Simulation summary

We ran GGA-PBEsol on substitutional gallium on the zinc site in PdZnAl₄ (R-3m) (1/4 substitution) and found that its substitution energy E_sub is -0.06 eV.
When substitutional zinc on the aluminum site in Al₂Cu (P-3m1) (1/18 substitution) is calculated with GGA-PBEsol, the substitution energy E_sub is 0.20 eV.
When Ga substituting for Ge in Zn2SnGeO6 (R3) (1 in 4) is calculated with GGA-PBEsol, the substitution energy E_sub is 1.27 eV.
We ran SevenNet-l3i5 (machine-learned potential) on substitutional phosphorus on the oxygen site (site 4 of 8) in HfZrTi₂O₈ (Pmm2) (1/16 substitution) and found that its substitution energy E_sub is 7.10 eV.
When substitutional sulfur on the nitrogen site in Ti₂AlN MAX phase (1/8 substitution) is calculated with GGA-PBEsol, the substitution energy E_sub is 2.63 eV.
When substitutional nitrogen on the carbon site in Ti₄Al₂BC (P-3m1) (1/4 substitution) is calculated with MACE-MPA-0 (machine-learned potential), the substitution energy E_sub is -1.79 eV.
When substitutional phosphorus on the tellurium site in TeS₃ (Im-3m) (1/8 substitution) is calculated with GGA-PBE, the substitution energy E_sub is -0.30 eV.
When substitutional zirconium on the germanium site (6-fold site) in spinel trigermanium tetranitride (1/12 substitution) is calculated with GGA-PBEsol, the substitution energy E_sub is -1.80 eV.
We ran PET-OMat-S (machine-learned potential) on substitutional palladium on the cobalt site in Heusler TiCo₂Sn (1/16 substitution) and found that its substitution energy E_sub is 0.09 eV.
We ran PET-MAD-S 1.6 (machine-learned potential) on substitutional titanium on the scandium site in CsCl-type ScAl (1/16 substitution) and found that its substitution energy E_sub is 0.60 eV.
We ran revTPSS on substitutional indium on the tin site (site 2 of 2) in Ge₂Sn (P3m1) (1/8 substitution) (remark: doubtful: it includes the strain energy of another functional's geometry) and found that its substitution energy E_sub is 0.39 eV.
When substitutional arsenic on the selenium site (site 3 of 4) in TiSnSe₄ (P3m1) (1/16 substitution) is calculated with r²SCAN+D3(BJ) (remark: doubtful), the substitution energy E_sub is 1.72 eV.